Computed values

| Compound | Symmetry | System | Method | Result |
|---|---|---|---|---|
| C6H8Al2O4 | P-1 | at 1.5 GPa | LC-ωPBE | computed band gap 8.97 eV |
| Mn2Ni2PdCu | I4/mmm | I4/mmm order with 67% unlike pairs | DFT-r2SCAN | magnetic moment 1.58 μB per atom |